Simulation summary

[r²SCAN+SOC] Sc5Ag4Al (P4/mmm, tetragonal) (remark: doubtful: it includes the strain energy of another functional's geometry): enthalpy of formation = -0.33 eV per atom